First-principles data

ωB97M-V/SMD//B3LYP-D4 predicts that the 2nd intermediate in Sc-N cleavage with HF2⁻(aq) as the etching species and the ScCl2(H2O)-NHSc(OH)2(H2O) cluster standing in for ScN (3 further explicit waters, etchant at 1 mol/L, a path on which the metal first binds the new group; at this point: with the bond whole and a new group other than water on the metal) has a Wiberg bond order between the central Sc and the leaving N of 0.42, an intrinsic atomic orbital (IAO) charge on the Sc center of 1.19 e and a leaving N atom charge (IAO) of -1.00 e.